Calculations on FeRh6B3 (Cm, no. 8) with r2SCAN yield a ΔE_f of -0.29 eV per atom.
With r2SCAN+rVV10, we obtain for SrIn2I8 (C2, no. 5) a crystallographic density D_x of 4.50 g/cc and a cohesive energy of 2.67 eV per atom.
With r2SCAN+DMFT at 600 K, paramagnetic, we obtain for LiMoN2 (R3m, no. 160) a m*/m_band (DMFT) of 1.13, a DMFT-calculated electronic heat capacity coefficient per f.u. of 7.5 mJ/(mol K²), an equal-time local moment from DMFT of 1.673 μB, a DMFT persistent local moment of 0.19 μB and a charge gap of the paramagnetic DMFT solution of 0.0 eV.
Calculations on SiAsS (C2/m, no. 12) with r2SCAN+rVV10 yield a ΔE_f of -0.38 eV per atom.
Calculations on ScWO4 (Cmmm, no. 65) with r2SCAN+U yield a net magnetization of 0.00 μB per atom.
With r2SCAN+rVV10, we obtain for ordered CdGeSb1.5P0.5 (C2, no. 5) an incompressibility of 55 GPa.
With HSE06, we obtain for HfMoN2 (P6_3/mmc, no. 194) a ΔE_f of -0.83 eV per atom.
With r2SCAN, we obtain for Ag2CdSnSe2S2 (C2) an incompressibility of 53 GPa.
With r2SCAN, we obtain for the (100) surface of Ba2MgMoO6 (Fm-3m) a surface energy per unit area of 1.17 J m⁻².
Calculations on MnCu2Ag (Fm-3m, no. 225) with r2SCAN yield a shear modulus G of 33 GPa and a modulus of elasticity of 91 GPa.
With r2SCAN, we obtain for niobium indium carbide MAX phase a ΔE_f of -0.53 eV per atom.
With r2SCAN+rVV10, we obtain for HgPdSeO6 (P-31c) a shear modulus G of 41 GPa and a modulus of elasticity of 112 GPa.